Calculated properties

Calculations on an unsupported (0001) slab of corundum-type α-Al2O3 (space group R-3c) containing 7 cation layers ((hkl) relative to a 4.8 Å × 4.8 Å × 13.0 Å cell, 2 × 2 in-plane supercell, adsorbate-free, 2 Ca on Al sites with 1 V_O per 78 Å² cell, dopants one cation layer below the surface) with PBEsol on r2SCAN+rVV10 geometries (remark: the same calculation in r2SCAN+rVV10 missed its lab check; includes a lasting rearrangement of the host with the dopants in the middle) yield a Ca dopant segregation energy referenced to the mid-film position, negative for favorable segregation of -0.746 eV per Ca.